First-principles data

When Ni4InSn7 (Amm2, orthorhombic) is calculated with r²SCAN+rVV10 (remark: doubtful), the energy of mixing from NiIn2 and NiSn2 in the I4/mcm structure is -14.00 meV/atom.

We ran HSE12s on NiInSn (Ima2, orthorhombic) (remark: doubtful: the cell and its end members may not have kept one structure) and found that its energy of mixing from NiIn2 and NiSn2 in the I4/mcm structure is -17.01 meV/atom.